Calculated properties

intermetallic La4Zn3Ga [#166] was studied in PET-OMAD-S (machine-learned potential), where its elastic constant C11 equals 81.13 GPa, its elastic constant C12 equals 43.09 GPa, its elastic constant C13 equals 31.98 GPa, its elastic constant C33 equals 92.60 GPa and its elastic constant C44 equals 8.65 GPa.

intermetallic YScPt [#129] was studied in PET-OMat-S (machine-learned potential), where its average volume per atom equals 23.3 Å3/atom.